DFT results

With r²SCAN, we obtain for Na2Mn2SiSe6 in C2/m a formation energy of -0.8 eV per atom. With r²SCAN, we obtain for TiCu9 in C2/m a volume of 12 Å³ per atom.